Simulation summary

According to DFT-PBE, Mg2ZnSTe2 (P3m1) has an elastic Debye temperature of 203.0 K.
According to DFT-PBEsol, Be3MgO4 (Pm) has an elastic Debye temperature of 910.2 K.